Simulation summary

Crystal  Symmetry  Case  Functional  Remark  Result
4H-SiC  P63mc  C on Si's site next to F on C's site, on the hexagonal site of Si and the quasi-cubic site of C, and after taking an electron on the hexagonal site of C and the hexagonal site of Si, net spin 1 μB at charge -2 and 0 μB at charge -3, in a metastable form at charge -3  r²SCAN  one charge is never the lowest (negative U); one charge would lose its carrier to a band; such energies were too low in their lab check  vertical photoionization energy (electron release from charge -3) 0.18 eV; vertical emission energy if radiative (hole capture at charge -3) 2.43 eV
diamond cubic Si  Fd-3m  Ge on Si's site next to S on Si's site, net spin 1 μB at charge +1 and 0 μB at charge 0  DD-r2SCAN  such values missed their lab check  emission width at 0 K (electron capture at charge +1) 0.06 eV; emission width at 0 K (hole capture at charge 0) 0.06 eV
the first transition state in the aqueous cleavage of the Al-N bond of Al(OH)2(H2O)-NH2 (a cluster model of AlN) by HBr  -  3 further explicit waters, etchant at 1 mol/L, its parts already together, a path on which the metal first binds the new group; at this point: Al-Br forms and H transfer  ωB97M-V/SMD//B3LYP-D4  -  Al-N Wiberg bond order (bond to the leaving group) 0.42; intrinsic atomic orbital charge on the central Al 1.53 e; intrinsic atomic orbital charge on the leaving N -0.83 e; Al-Br Wiberg bond order (forming bond) 0.16
cubic hafnium(IV) carbide (HfC)  Fm-3m, No. 225  cobalt atom occupying a hafnium lattice site  RPBE on r2SCAN geometries  not checked against measurements  solution energy (against bulk Co and bulk Hf) 5.31 eV
SiH<sub>4</sub> adsorbed on the CH<sub>3</sub>-precovered Si-terminated TaSi<sub>2</sub>(10-12) surface (7.9 CH<sub>3</sub>/nm²)  -  simulation cell of 1.53 nm² in the surface plane  rev-vdW-DF2  the surface itself rearranges; the layer rearranges into a higher form than its reference, and a lower one may exist; it may split as it lands; the layer has a lower arrangement that the search missed  shortest bond from adsorbate Si to surface Ta 2.63 Å; shortest bond from adsorbate Si to surface Si 2.67 Å; shortest bond from adsorbate H to surface Ta 1.89 Å; longest Si-H bond length within the adsorbate 1.89 Å
hydroxylated monoclinic HfO<sub>2</sub>(-111), OH_t = 2.3 nm⁻² and OH_br = 2.3 nm⁻² (t = terminal, br = bridging)  -  etch step *Hf + *OH + HF(g) + HF(g) → *Hf-F + HF(g) + H2O(g) (HF turning OH into H2O, with a second HF as the proton's relay), lateral cell area of 1.31 nm²  r2SCAN+rVV10  -  zero-point correction to the reaction energy (from the separated reactants to the separated products) 0.00 eV
α-Al<sub>2</sub>O<sub>3</sub>(0001) (hydroxylated, bridging OH: 15.3 nm⁻²)  -  band of the O-H stretch of hydrogen-bonded OH bonded to two Al and Ru (the lower in wavenumber of 2 such; one mode per cell) at the reacting site after the step O-H* + Ru(EtCp)2 → O-Ru(EtCp)* + EtCpH, lateral cell size 1.4 nm²  rev-vdW-DF2  such values missed their lab check in r2SCAN+rVV10; the product may have lower forms  harmonic wavenumber 3345 cm-1
protolytic elimination of HCl from Nb(CH<sub>3</sub>O)<sub>2</sub>Cl<sub>3</sub> + CH<sub>3</sub>OH to form Nb(CH<sub>3</sub>O)<sub>3</sub>Cl<sub>2</sub> in the gas phase  -  -  ωB97M-V//ωB97X-D3(BJ)  -  Eckart tunneling factor at the highest transition state (100 °C) 1; Eckart tunneling factor at the highest transition state (200 °C) 1; Eckart tunneling factor at the highest transition state (300 °C) 1; Eckart tunneling factor at the highest transition state (400 °C) 1
the reaction SiH3Cl* → SiH3* + Cl* on Si-terminated NbSi2(10-12) precovered with 16.3 F per nm²  -  1.53 nm² cell  r2SCAN+rVV10//rev-vdW-DF2  the same calculation in rev-vdW-DF2 missed its lab check on clean surfaces' barriers; the layer has a lower arrangement that the search missed; the barrier may be too high, as the path starts above the reactants' lowest state; the saddle has no imaginary mode on a rigid slab; the surface itself rearranges; the layer rearranges into a higher form than its reference, and a lower one may exist; may include a further rebuilding of the surface; it binds differently on the clean surface  energy of the transition state less that on the clean surface, both relative to the gas 3.95 eV
gas-phase conversion of Co(CH<sub>2</sub>CHCH<sub>2</sub>)(CO)<sub>3</sub> to Co(SiCl<sub>3</sub>)(CO)<sub>3</sub> via silylation by Si<sub>2</sub>Cl<sub>6</sub> with release of SiCl<sub>3</sub>CH<sub>2</sub>CHCH<sub>2</sub>  -  -  ωB97X-D3(BJ)  an atom bridges the metal and another atom in the product  Si-C distance (new bond in the second product) 1.85 Å; Si-C Mayer bond order (new bond in the second product) 1.10; Hirshfeld charge on the Si in the second product 0.36 e
As vacancy near the Al<sub>2</sub>O<sub>3</sub>/cation-terminated In<sub>0.5</sub>Ga<sub>0.5</sub>As(001) interface  -  d = 4.9 Å into In<sub>0.5</sub>Ga<sub>0.5</sub>As, measured from interface 1 (Al<sub>2</sub>O<sub>3</sub> on the upper, cation-terminated (001) face of In<sub>0.5</sub>Ga<sub>0.5</sub>As)  HSE06  one site in one model; shallow levels aren't counted; includes a wider rearrangement of the stack  stable charge across the gap of In0.5Ga0.5As 1 e
single I-for-Ti substitution 5.1 Å under the mixed Si–Ti termination of TiSi(210)  -  lattice parameters b < c < a  rev-vdW-DF2  this method missed its lab check on pure metals  substitution energy (I taken from gaseous HI minus ½ H2, Ti returned to solid Ti) 6.12 eV
clean GaAs(110) under +3.0% biaxial strain  -  reaction PH3(g) → PH2* + H* (dissociative adsorption; PH2 goes to the Ga atom and H to the As atom) at two bonded surface atoms (bare Ga and bare As), 1.44 nm² slab cell  ωB97M-V//r2SCAN+rVV10  not checked against measurements  adsorption energy before reaction (negative if bound) -0.78 eV; reaction energy (from the separated reactants to the product) -0.64 eV
tetragonal titanium monoaluminide (TiAl)  P4/mmm, No. 123  L1₀, (001)[110] shear, other stresses relaxed  r²SCAN  run without spin, though a magnetic state lies lower at the highest stress; past the first instability in r2SCAN  strain energy (at 21% shear strain) 230.5 meV/atom; strain energy (at 24.5% shear strain) 293.8 meV/atom; strain energy (at 28% shear strain) 355.6 meV/atom
α-cristobalite SiO2(101) with 4.9 single silanols per nm²  -  band of the antisymmetric C-H stretch of CH2 bonded to two C (mixed with the C-H stretch of CH bonded to two C and Ir; 3 modes per cell) at the reacting site after the step O-H* + Ir(EtCp)(cod) → O-Ir(cod)* + EtCpH (cod = 1,5-cyclooctadiene), 1.6 nm² cell  PBEsol  such values missed their lab check in r2SCAN+rVV10; another conformer than in r2SCAN+rVV10; the product may have lower forms  harmonic wavenumber (intensity-weighted mean) 3011 cm-1
surface-hydroxylated m-ZrO<sub>2</sub>(-111) (4.5 OH_br/nm²)  -  surface Zr atom (bonded to 6 O, and to N of the adsorbate; 1.5 Å below the adsorbate-free surface's top heavy atom) beside the adsorbed product of the step O-Hf(NMe2)3* + H2O → O-Hf(NMe2)2(OH)* + HNMe2 (earlier: Hf(NMe2)4 binds at O-H and loses NMe2 as HNMe2), surface coverage 0.75 nm⁻²  HSE06 ΔSCF on r2SCAN+rVV10 geometries  its lab check passed, but had no case like this; its calibration, in a metal, may not carry over; the product may have lower forms; less sure for a transition metal in a compound  core-level Zr 3d5/2 binding energy (from the vacuum level of the adsorbate-free surface, calibrated to one measured line) 186.06 eV
cubic titanium(IV) carbide (TiC)  Fm-3m, No. 225  interstitial palladium  r²SCAN  not checked against measurements; it pushes an atom of C off its site  solution energy (against bulk Pd) 6.58 eV
adsorbate-free Ta(110)  -  N atom (bonded to 2 C and Si, and to Ta of the surface; one of 2 alike) of intact adsorbed SiMe2(NMe2)2, surface coverage 0.81 nm⁻²  RPBE ΔSCF on r2SCAN+rVV10 geometries  its lab check passed, but had no case like this; at best metastable, as a reacted form is lower  core-level N 1s binding energy (from the Fermi level, calibrated to one measured line) 399.97 eV
W  Im-3m  adsorbed atomic H on the (110) surface, unreconstructed, with the step along [1-11], on the vicinal (5 4 -1) surface with terraces 11.6 Å wide, one H per 8.2 Å of step, with H at the step, bonded to 2 W of the step's edge  PBEsol  -  height above the unrelaxed step edge 1.07 Å; offset from the unrelaxed step edge towards the lower terrace 0.45 Å; shortest H-W distance 1.89 Å
aluminium nitride (AlN)  -  oxygen atom occupying a nitrogen lattice site neighboring a calcium atom occupying an aluminum lattice site, most stable geometry for each charge state  DD-r2SCAN  not checked against measurements  relaxation volume (charge 0) 10.2 Å³; slope of the formation energy with tensile biaxial strain in the (001) plane (charge 0) -270 meV/%; slope of the formation energy with tensile strain under uniaxial stress along [100] (charge 0, minimum over orientations) -109 meV/%; slope of the formation energy with tensile strain under uniaxial stress along [100] (charge 0, maximum over orientations) -71 meV/%
sinoite (disilicon dinitride oxide)  -  phosphorus atom occupying a silicon lattice site neighboring a fluorine atom occupying an oxygen lattice site, charge 0, C1 symmetry, atom: the defect's F, with 1 Si as neighbours  r²SCAN  -  single-atom (Einstein) wavenumber (stiffest axis, with all other atoms held) 716 cm-1; single-atom (Einstein) wavenumber (middle axis, with all other atoms held) 227 cm-1; single-atom (Einstein) wavenumber (softest axis, with all other atoms held) 202 cm-1
gaseous B(vinyl)3  -  name: trivinylborane  binary-encounter-Bethe (BEB) theory on G0W0 levels//ωB97X-D3(BJ)  this method missed its lab check  peak total electron-impact ionization cross section 17.9 Å²
AlH(CH<sub>3</sub>) on the Al/Rh-terminated (110) surface of RhAl at an initial Cl coverage of 5.9 atoms nm⁻²  -  simulation cell of 1.01 nm² in the surface plane  rev-vdW-DF2  -  net Bader charge on the adsorbate 1.09 e; work function change on adsorption -0.24 eV; highest harmonic wavenumber of the adsorbate 3024 cm-1
a-InGaZnO<sub>4</sub> (cooling rate 3 K/ps)  -  O atom (bonded to 3 In and 1 Ga; to 2 In and 1 Ga without the defect; 2.48 Å from the defect) at an O vacancy with one H 2.2 Å away (charge -1; as H on metal; the missing O was bonded to 2 Ga and 1 Zn; the metals nearest to the vacant site are Ga at 1.6 Å, Ga at 1.6 Å, Zn at 2.1 Å, Ga at 3.2 Å and Zn at 3.4 Å)  LAK on r2SCAN geometries  such values missed their lab check; a learned potential made the glass; metals trap two of the electrons, and in HSE06 such forms are almost never as stable as charge +1  quadrupole coupling C_Q of ¹⁷O 3.76 MHz
elementary step AlH<sub>2</sub>(CH<sub>2</sub>CHCH<sub>2</sub>)* + * → AlH<sub>2</sub>* + CH<sub>2</sub>CHCH<sub>2</sub>* on Al-terminated Ni<sub>2</sub>Al<sub>3</sub>(10-11)  -  -  harmonic transition-state theory on RPBE//rev-vdW-DF2  the barrier may be too low, as DFT didn't follow the whole path  log10 of the forward rate constant in s⁻¹ (200 °C) 9.4; log10 of the forward rate constant in s⁻¹ (300 °C) 10.1; log10 of the forward rate constant in s⁻¹ (400 °C) 10.6; log10 of the backward rate constant in s⁻¹ (300 °C, per site at unit coverages) 6.0; log10 of the reaction probability per collision from the gas (300 °C) 0.0
Si(CH<sub>3</sub>)<sub>3</sub> on Al/Cu-terminated η2-CuAl(001) (axis setting b < c < a)  -  -  r2SCAN+rVV10//rev-vdW-DF2  the same calculation in rev-vdW-DF2 missed its lab check  formation energy (against CH4(g), SiH4(g) and H2(g)) 0.26 eV
hydroxylated hexagonal La<sub>2</sub>O<sub>3</sub>(0001) (10.0 OH/nm²)  -  C atom (in C9H24HfN3; bonded to 3 H and N; one of 3 alike) of the adsorbed product of the step O-H* + Hf(NEtMe)4 → O-Hf(NEtMe)3* + HNEtMe, surface coverage 0.83 nm⁻²  HSE06 ΔSCF on r2SCAN+rVV10 geometries  not checked against measurements; one of several forms of this termination; the surface is metastable, as it has a lower form; the product may have lower forms; a little less sure, as it converged slowly  core-level C 1s binding-energy shift (relative to C bonded to 3 H and N in gaseous Hf(NEtMe)4, a mean over 4 such atoms) -1.43 eV
CH<sub>3</sub>O/Mo(321) with 1.8 acac nm⁻² preadsorbed  -  1.67 nm² cell, acac: acetylacetonate  r2SCAN+rVV10//rev-vdW-DF2  the same calculation in rev-vdW-DF2 missed its lab check on clean surfaces; the layer has a lower arrangement that the search missed; the clean surface's cell may differ in width  change in adsorption energy from the clean surface (positive if weaker) -0.02 eV
cubic columbium carbide (NbC)  Fm-3m, No. 225  beryllium diffusing by the vacancy mechanism, Nb-site substitutional–vacancy pair, vacancy also on the Nb site  PBEsol on r2SCAN geometries  not checked against measurements; the ideal crystal is unstable in this method  solute-vacancy binding energy (positive if they attract) -0.15 eV
gallium zinc oxide (amorphous, 2 Ga per 1 Zn)  -  O atom (bonded to 2 Ga and 1 Zn; 2.69 Å from the defect) at an O vacancy (charge 0; the missing O was bonded to 2 Ga and 1 Zn; nearest metals Ga at 1.4 Å, Zn at 1.7 Å, Ga at 1.8 Å, Zn at 3.3 Å and Ga at 3.5 Å)  r²SCAN  such values missed their lab check; a learned potential made the glass  quadrupole coupling C_Q of ¹⁷O 5.06 MHz; field-gradient asymmetry η 0.36
(2×2)-O_fcc/Ir(111) at θ_O = 0.25  -  I atom (bonded to Ti, and to 3 Ir of the surface; one of 2 alike) of intact adsorbed TiI4, surface coverage 0.98 nm⁻²  r2SCAN on r2SCAN+rVV10 geometries  at best metastable, as a reacted form is lower; a bond of the surface opens  Bader charge of I (ground state) -0.03 e; Bader charge of I (with the core hole, counting its charge) 0.14 e; adsorbate's gain of Bader electrons with the core hole (which overstates the charge transfer) 0.88
the reaction Co(acac)2* → Co(acac)* + acac* on Si-terminated CoSi2(111) precovered with 6.1 Co per nm²  -  1.49 nm² cell, acac: acetylacetonate  harmonic transition-state theory on r2SCAN+rVV10//rev-vdW-DF2  the same calculation in rev-vdW-DF2 missed its lab check on clean surfaces' barriers; may include the slab's own magnetism; the barrier may be too high, as the path starts above the reactants' lowest state; may be too fast, as any rise to the separated fragments isn't counted; may be bound too weakly, as this method favours another spin  log10 of the forward rate constant in s⁻¹ (200 °C) 8.6; log10 of the forward rate constant in s⁻¹ (300 °C) 9.6; log10 of the forward rate constant in s⁻¹ (400 °C) 10.3